When a sheet of 2H-SnS$_2$ (P-3m1, trigonal) (3L) is calculated with PBE+D3(BJ), the electron affinity is 5.18 eV. Measurements on SnS2 (P-3m1) find an electron affinity of 4.16 eV (single crystal, 300 K, slight surface contamination, possible band bending, XPS and IPES).

When the (11-20) surface of ordered Cd$_{0.5}$Hg$_{0.5}$Te (P3m1, trigonal) (film thickness 4.6 Å) is calculated with DFT-LDA, the electron affinity is 3.71 eV.

We ran revPBE+D3(BJ) on the (010) surface of As2 Ba1 Zn2 (Pnma, orthorhombic) (film thickness 8.4 Å) and found that its electron affinity is 2.79 eV.

When a sheet of ordered SnS$_{0.5}$Se$_{1.5}$ (Pm, monoclinic) (1-layer) is calculated with PBE+D3(BJ) (remark: doubtful), the electron affinity is 5.18 eV.

When the (100) surface of GeSiO4 (Pmn21) (7.0 Å film) is calculated with HSE06@PBE, the electron affinity is 5.50 eV.

We ran r2SCAN meta-GGA on a sheet of Pb1 Se1 and found that its electron affinity is 2.96 eV.

When a sheet of S1 Se1 W1 (R3m, rhombohedral) (2L) is calculated with DFT-LDA (remark: doubtful), the electron affinity is 3.72 eV.

When a (11-20) film of C1 Mg1 Sn1 Te1 (thickness: approx. 8 Å, indexing: ordered cell, substitution: S for outermost Te) is calculated with DFT (PBE), the electron affinity is 4.41 eV.

We ran HSEsol on the (110) surface of ordered PbS$_{0.5}$Se$_{0.5}$ (P4/mmm, tetragonal) (film thickness 6.0 Å) and found that its electron affinity is 2.95 eV.

When the (11-20) surface of Ga1 O3 Sc1 (R3c, rhombohedral) (film thickness 7.7 Å) is calculated with DFT-LDA, the electron affinity is 4.12 eV.

We ran r2SCAN meta-GGA on a sheet of WTeS (C2/m) (2 layers) and found that its electron affinity is 3.72 eV.

We ran revPBE on the (010) surface of Al1 Nb1 O4 (Pbcn, orthorhombic) (film thickness 5.6 Å) and found that its electron affinity is 3.39 eV.

We ran HSE06@PBE on the (001) surface of BiSeCl (Pnma) (15.0 Å film) and found that its electron affinity is 4.00 eV.

When a sheet of Cr2BrCl5 is calculated with PW91 (remark: doubtful), the electron affinity is 4.94 eV.

When the (010) surface of baddeleyite (ZrO$_2$) (film thickness 10.5 Å) is calculated with DFT-LDA, the electron affinity is 1.84 eV. In the lab, ZrO2 (phase not stated) shows an electron affinity of 2.4 eV.

We ran DFT (PBE) on the (110) surface of Au1 Rb1 (Pm-3m, cubic) (film thickness 17.8 Å) and found that its electron affinity is 2.76 eV.

We ran HSE06+D3(BJ)-ATM on the (100) surface of layered perovskite LiLaTiO$_4$ (film thickness 7.5 Å) and found that its electron affinity is 1.52 eV.

We ran DFT (PBE) on the (110) surface of O2 Si1 (I-4, tetragonal) (film thickness 12.5 Å) and found that its electron affinity is 4.39 eV. When O2 Si1 (amorphous) is measured, the electron affinity is 0.9 eV (300 K, approximate).

We ran DFT-LDA on the (10-10) surface of Au1 O2 Sc1 (P6$_3$/mmc, hexagonal) (film thickness 13.9 Å) and found that its electron affinity is 3.59 eV.

When the (110) surface of zinc-blende SiGe (F-43m) (5.9 Å film, hydrogen-capped) is calculated with PBE0@PBE, the electron affinity is 2.58 eV.

We ran HSE06@PBE on the (010) surface of Te2GeO6 (P21/c) (13.8 Å film) and found that its electron affinity is 3.81 eV.

When the (0001) surface of hexagonal diamond Si (P63/mmc) (9.5 Å film, hydrogen-capped) is calculated with SCAN, the electron affinity is 3.70 eV.

When a sheet of I2 Nb1 O1 (C2, monoclinic) (2L) is calculated with optB86b-vdW, the electron affinity is 4.51 eV.

We ran DFT-LDA on a sheet of Ga1 In1 S1 Se1 (P3m1, trigonal) (2L) (remark: doubtful) and found that its electron affinity is 4.57 eV.